DFT results

With r2SCAN meta-GGA, we obtain for NbVB2 (#38) a magnetic moment of 0.00 μ_B/atom.
Calculations on YGe5 (#65) with r2SCAN meta-GGA yield a magnetic moment of 0.00 μ_B/atom.
Calculations on HgPd2Se3 (P-3m1) with r2SCAN meta-GGA yield a magnetic moment of 0.00 μ_B/atom.
With r2SCAN meta-GGA, we obtain for B22P3Se4 (#164) a magnetic moment of 0.00 μ_B/atom.
Calculations on Li5Te4I (I4/mmm) with r2SCAN+rVV10 yield a magnetic moment of 0.00 μ_B/atom.
Calculations on fluorite-type copper dialuminide with r2SCAN meta-GGA yield a magnetic moment of 0.00 μ_B/atom.
Calculations on Ag2ZnGeTe4 (I-4) with r2SCAN+rVV10 yield a magnetic moment of 0.00 μ_B/atom.
With optB86b-vdW, we obtain for Ba3Ir (#63) a magnetic moment of 0.00 μ_B/atom.
With r2SCAN meta-GGA, we obtain for Sr4TiNb3O12 (#229) a magnetic moment of 0.00 μ_B/atom.
Calculations on RuOsSi4 (Cmce) with r2SCAN meta-GGA yield a magnetic moment of 0.00 μ_B/atom.
With r2SCAN meta-GGA, we obtain for Nb2VBi (P42/mmc) a magnetic moment of 0.00 μ_B/atom.
With r2SCAN+rVV10, we obtain for Ra3GeO (P63/mmc) a magnetic moment of 0.00 μ_B/atom.
With r2SCAN meta-GGA, we obtain for Y4GeSi3O14 (#6) a magnetic moment of 0.00 μ_B/atom.
Calculations on Tb6BeI12 (#148) with r2SCAN meta-GGA (remark: 4f moments left out) yield a magnetic moment of 0.00 μ_B/atom.
Calculations on Sr8Au3Si12 (#35) with r2SCAN meta-GGA yield a magnetic moment of 0.00 μ_B/atom.
Calculations on Mg2ZnSbAs (#156) with r2SCAN meta-GGA yield a magnetic moment of 0.00 μ_B/atom.
Calculations on Cr2TiV2O10 (#11) with r2SCAN+U (remark: the magnetic order is undecided) yield a magnetic moment of 0.00 μ_B/atom.
With r2SCAN meta-GGA, we obtain for Sc2TcCu (#123) a magnetic moment of 0.00 μ_B/atom.
With r2SCAN meta-GGA, we obtain for Li2Ta2TeSe3 (#156) a magnetic moment of 0.00 μ_B/atom.
With r2SCAN+U, we obtain for TlCuO (P41) a magnetic moment of 0.00 μ_B/atom.
Calculations on BaSrW2O2N4 (#7) with r2SCANh yield a magnetic moment of 0.00 μ_B/atom.
With HSE06 hybrid DFT, we obtain for ZnPt2S3 (#119) a magnetic moment of 0.00 μ_B/atom.
With PBE0, we obtain for RbTlEr4Ta2W4O24 (#3) (remark: 4f moments left out) a magnetic moment of 0.00 μ_B/atom.
With r2SCAN meta-GGA, we obtain for Au3Hg (#194) a magnetic moment of 0.00 μ_B/atom.
Calculations on MgAlAsSe (#160) with HSE06 hybrid DFT yield a magnetic moment of 0.00 μ_B/atom.
Calculations on CaGa2Ge2As2 (#166) with r2SCAN+rVV10 yield a magnetic moment of 0.00 μ_B/atom.
With r2SCAN meta-GGA, we obtain for B2O3 (I213) a magnetic moment of 0.00 μ_B/atom.
Calculations on NaW2SbO8 (P-1) with r2SCAN+rVV10 yield a magnetic moment of 0.00 μ_B/atom.
With r2SCAN meta-GGA, we obtain for MgZnSi (#65) a magnetic moment of 0.00 μ_B/atom.
Calculations on Tl4Ni3PdO14 (#166) with r2SCAN+U yield a magnetic moment of 0.00 μ_B/atom.
Calculations on CuIrO2 (#166) with HSE06 hybrid DFT yield a magnetic moment of 0.00 μ_B/atom.
With r2SCAN meta-GGA, we obtain for Cs8AuTl3In8 (#167) a magnetic moment of 0.00 μ_B/atom.